| Crystal | Space group | Functional | Result |
|---|---|---|---|
| tetragonal Nb₄AmNaO₁₂ | I4/mmm, No. 139 | r2SCAN meta-GGA | average Bader charge of Na 0.91 e; average Bader charge of Am 2.16 e; average Bader charge of Nb 2.93 e; average Bader charge of O -1.23 e |
| monoclinic Ir₃Rh₃Mg₂B₄ | Pm, No. 6 | r2SCAN meta-GGA | average Bader charge of Mg 1.64 e; average Bader charge of Rh -0.50 e; average Bader charge of Ir -0.68 e; average Bader charge of B 0.07 e |
| monoclinic BiGaSr₃ | C2/m, No. 12 | r²SCAN+rVV10 | average Bader charge of Sr 1.20 e; average Bader charge of Ga -1.57 e; average Bader charge of Bi -2.03 e |
| orthorhombic VRhO₄ | Cmcm, No. 63 | r2SCAN meta-GGA | average Bader charge of Rh 1.53 e; average Bader charge of V 2.23 e; average Bader charge of O -0.94 e |
| monoclinic La₈CaS₁₂ | Cc, No. 9 | r2SCAN meta-GGA | average Bader charge of Ca 1.53 e; average Bader charge of La 1.83 e; average Bader charge of S -1.34 e |
| tetragonal BiPd₉Nb₂ | P4/mmm, No. 123 | r2SCAN meta-GGA | average Bader charge of Nb 1.51 e; average Bader charge of Pd -0.38 e; average Bader charge of Bi 0.39 e |
| monoclinic Ca₅N₂S₂ | C2/m, No. 12 | r2SCAN meta-GGA | average Bader charge of Ca 1.44 e; average Bader charge of N -2.06 e; average Bader charge of S -1.54 e |
| cubic SnPtTh | F-43m, No. 216 | r2SCAN meta-GGA | average Bader charge of Th 1.89 e; average Bader charge of Pt -1.72 e; average Bader charge of Sn -0.17 e |
| monoclinic Pu₃K₄CsO₁₂ | C2/m, No. 12 | r²SCAN+U | average Bader charge of Cs 0.90 e; average Bader charge of K 0.87 e; average Bader charge of Pu 2.72 e; average Bader charge of O -1.05 e |
| C19H15NO5 | P-1 | r²SCAN+rVV10 | average Bader charge of C 0.32 e; average Bader charge of H 0.08 e; average Bader charge of O -1.19 e; average Bader charge of N -1.34 e |
| monoclinic GaTlBr₄ | P2₁/c, No. 14 | r²SCAN+rVV10 | average Bader charge of Tl 0.73 e; average Bader charge of Ga 1.40 e; average Bader charge of Br -0.53 e |
| monoclinic NiCoHf₄As₂ | Pm, No. 6 | r2SCAN meta-GGA | average Bader charge of Hf 1.52 e; average Bader charge of Co -1.50 e; average Bader charge of Ni -1.47 e; average Bader charge of As -1.55 e |
| monoclinic AlAu₂Ag₆ | C2/m, No. 12 | r2SCAN meta-GGA | average Bader charge of Ag 0.00 e; average Bader charge of Au -0.87 e; average Bader charge of Al 1.72 e |
| monoclinic AlZn₂Sr₂ | C2/m, No. 12 | r2SCAN meta-GGA | average Bader charge of Sr 1.27 e; average Bader charge of Zn -1.14 e; average Bader charge of Al -0.25 e |
| monoclinic AuCuPd₃ | C2/c, No. 15 | r2SCAN meta-GGA | average Bader charge of Pd -0.04 e; average Bader charge of Cu 0.35 e; average Bader charge of Au -0.22 e |
| hexagonal Al₅Ta | P6₃22, No. 182 | r2SCAN meta-GGA | average Bader charge of Ta -0.96 e; average Bader charge of Al 0.19 e |
| Na2LiCrCl6 | R3 | r²SCAN+U | average Bader charge of Na 0.89 e; average Bader charge of Li 0.92 e; average Bader charge of Cr 1.68 e; average Bader charge of Cl -0.73 e |
| orthorhombic In₉Ir₄Mg₁₁ | Cmmm, No. 65 | r2SCAN meta-GGA | average Bader charge of Mg 1.54 e; average Bader charge of Ir -2.25 e; average Bader charge of In -0.88 e |
| uzonite (As₄S₅) | - | r²SCAN+rVV10 | average Bader charge of As 0.74 e; average Bader charge of S -0.59 e |
| trigonal RuK₃O₅ | P3₁21, No. 152 | r2SCAN meta-GGA | average Bader charge of K 0.86 e; average Bader charge of Ru 2.29 e; average Bader charge of O -0.98 e |
| tetragonal Sn₆Ir₄Sr | I-42m, No. 121 | r2SCAN meta-GGA | average Bader charge of Sr 1.39 e; average Bader charge of Ir -1.17 e; average Bader charge of Sn 0.55 e |
| triclinic C₂₄H₂₆CuO₄ | P-1, No. 2 | r²SCAN+rVV10 | average Bader charge of Cu 1.20 e; average Bader charge of H 0.04 e; average Bader charge of C 0.10 e; average Bader charge of O -1.19 e |
| rhombohedral ordered KBr₀.₂Cl₀.₈ | R-3m, No. 166 | r²SCAN+rVV10 | average Bader charge of K 0.85 e; average Bader charge of Br -0.83 e; average Bader charge of Cl -0.85 e |
| Y2Cu12Al5 | R-3m | r2SCAN meta-GGA | average Bader charge of Y 1.75 e; average Bader charge of Cu -0.71 e; average Bader charge of Al 1.08 e |